DFT results

compound; system; theory; remark; result
gas-phase oxygen transfer Rh(C2H4)2(acac) + N2O → RhO(C2H4)2(acac) + N2; acac: acetylacetonate; ωB97M-V//ωB97X-D3(BJ); "this method missed its lab check on activation energies; spin-contaminated; a far lower saddle may exist"; activation enthalpy at 298 K (from separated reactants, singlet path) 168.7 kJ/mol
the gas-phase abstraction Cu(hfac)(vtms) + H → Cu(Si(CH2)(CH3)2(CHCH2))(hfac) + H2; hfac: hexafluoroacetylacetonate, vtms: vinyltrimethylsilane, SiC5H12; PW6B95-D3(BJ)//ωB97X-D3(BJ); the same calculation in ωB97M-V missed its lab check on activation energies; activation enthalpy at 298 K (from separated reactants, doublet path) 28.5 kJ/mol
protonolysis reaction HfCl₄(g) + PH₃(g) → Hf(PH₂)Cl₃(g) + HCl(g); -; PBE0-D3(BJ)//ωB97X-D3(BJ); "the same calculation in ωB97M-V missed its lab check on activation energies; the saddle lies below the separated products"; activation enthalpy at 298 K (from separated reactants, singlet path) 127.5 kJ/mol
ligand-exchange channel leading from SiH(CH₃)₂(N(CH₃)₂) + AlH₃ to SiH₂(CH₃)(N(CH₃)₂) + AlH₂(CH₃) in the gas phase; -; PBE0-D3(BJ)//ωB97X-D3(BJ); not checked against measurements; activation enthalpy at 298 K (from separated reactants, singlet path) 38.0 kJ/mol
gas-phase abstraction Al(CH3CH(CH3)O)(CH3)2 + O → Al(CH3CH(CH3)O)(CH2)(CH3) + OH; -; PBE0-D3(BJ)//ωB97X-D3(BJ); "the same calculation in ωB97M-V missed its lab check on activation energies; the saddle lies below the separated products"; activation enthalpy at 298 K (from separated reactants, triplet path) -118.2 kJ/mol
the gas-phase ligand exchange MoO(CH3)3Cl + Al(CH3)3 → MoO(CH3)4 + Al(CH3)2Cl; -; r2SCAN-D4//ωB97X-D3(BJ); "not checked against measurements; the saddle lies below the separated products; a lower saddle may exist"; activation enthalpy at 298 K (from separated reactants, singlet path) -24.9 kJ/mol
gas-phase ligand-exchange reaction GeCl₄ + GeH₄ → GeHCl₃ + GeH₃Cl; -; PBE0-D3(BJ)//ωB97X-D3(BJ); not checked against measurements; activation enthalpy at 298 K (from separated reactants, singlet path) 167.5 kJ/mol
gas-phase protolysis Ta((CH3)3CN)(N(CH3)2)3 + H2O2 → Ta((CH3)3CN)(N(CH3)2)2(OOH) + HN(CH3)2; -; PW6B95-D3(BJ)//ωB97X-D3(BJ); "the same calculation in ωB97M-V missed its lab check on activation energies; part of the path wasn't followed, so the barrier may be higher"; activation enthalpy at 298 K (from separated reactants, singlet path) -29.7 kJ/mol
gas-phase reaction Hf(CH3O)(MeCp)2(CH3) + B(OH)(OSiH3)2 → Hf(OB(OSiH3)2)(CH3O)(MeCp)2 + CH4; "second reactant: a molecular model of boron's hydroxyl; surface modeled: silica"; r2SCAN-D4//ωB97X-D3(BJ); "not checked against measurements; another of the model's groups binds in the highest saddle, which may lie too low"; activation enthalpy at 298 K (from separated reactants, singlet path) 7.2 kJ/mol
gas-phase ligand-exchange reaction RuCl₄ + SiH₂I₂ → RuCl₃I + SiH₂ClI; -; PBE0-D3(BJ)//ωB97X-D3(BJ); "not checked against measurements; a ground state's spin is unsure; part of the path wasn't followed, so the barrier may be higher"; activation enthalpy at 298 K (from separated reactants, singlet path) 48.7 kJ/mol
gas-phase protolysis Cu(P(CH3)3)Cp + HCOOH → Cu(P(CH3)3)(HCOO) + CpH; -; PW6B95-D3(BJ)//ωB97X-D3(BJ); the same calculation in ωB97M-V missed its lab check on activation energies; activation enthalpy at 298 K (from separated reactants, singlet path) 23.5 kJ/mol
protonolysis reaction RhF₆(g) + CH₃OH(g) → Rh(CH₃O)F₅(g) + HF(g); -; ωB97M-V//ωB97X-D3(BJ); "this method missed its lab check on activation energies; a structure keeps a stray imaginary mode"; activation enthalpy at 298 K (from separated reactants, quartet path) -67.5 kJ/mol
the gas-phase protolysis Sn(CH3O)3(CH3) + CH3OH → Sn(CH3O)4 + CH4; -; ωB97M-V//ωB97X-D3(BJ); this method missed its lab check on activation energies; activation enthalpy at 298 K (from separated reactants, singlet path) 121.0 kJ/mol
protonolysis reaction W(NH₂)₃Cl₂(g) + NH₃(g) → W(NH₂)₄Cl(g) + HCl(g); -; r2SCAN-D4//ωB97X-D3(BJ); "the same calculation in ωB97M-V missed its lab check on activation energies; the saddle lies below the separated products; strong spin-orbit coupling is left out"; activation enthalpy at 298 K (from separated reactants, doublet path) 14.6 kJ/mol
protonolysis reaction B(CH₃)₃(g) + N₂H₄(g) → B(CH₃)₂(NHNH₂)(g) + CH₄(g); -; PBE0-D3(BJ)//ωB97X-D3(BJ); the same calculation in ωB97M-V missed its lab check on activation energies; activation enthalpy at 298 K (from separated reactants, singlet path) 68.2 kJ/mol
gas-phase ligand-exchange reaction CoCl₂ + Si₂H₆ → CoHCl + SiH₃SiH₂Cl; -; r2SCAN-D4//ωB97X-D3(BJ); "not checked against measurements; the saddle lies below the separated products"; activation enthalpy at 298 K (from separated reactants, quartet path) 30.8 kJ/mol
IrH(PF₃)₃ + NH₃ → IrH₂(NH₂)(PF₃)₃ (gas phase, oxidative addition); -; ωB97M-V//ωB97X-D3(BJ); "this method missed its lab check on activation energies; a lower saddle may exist; strong spin-orbit coupling is left out"; activation enthalpy at 298 K (from separated reactants, triplet path) 308.5 kJ/mol
protonolysis reaction Ti(CH₃)Cl₃(g) + HI(g) → TiCl₃I(g) + CH₄(g); -; PBE0-D3(BJ)//ωB97X-D3(BJ); the same calculation in ωB97M-V missed its lab check on activation energies; activation enthalpy at 298 K (from separated reactants, singlet path) 46.6 kJ/mol
the gas-phase ligand exchange NbH3Cp2 + SiH2Cl2 → NbH2Cp2Cl + SiH3Cl; -; PBE0-D3(BJ)//ωB97X-D3(BJ); "not checked against measurements; part of the path wasn't followed, so the barrier may be higher"; activation enthalpy at 298 K (from separated reactants, singlet path) 88.2 kJ/mol